tetragonal Hf2Pd [No. 139], (100) facet, 9.8 Å film by DFT (PBE) → DOS within ~0.2 eV of E_F 0.791 states/eV per atom
monoclinic HfTiSi2 [No. 11], (010) facet, 7.3 Å film by DFT (PBE) → DOS within ~0.2 eV of E_F 0.561 states/eV per atom